## Mn<sub>3</sub>Rh–Al<sub>2</sub>O<sub>3</sub> interface
r2SCAN with HSE06 band edges results
remark: a learned potential made the glass; doubtful
Φ<sub>Bp</sub>: 3.99 eV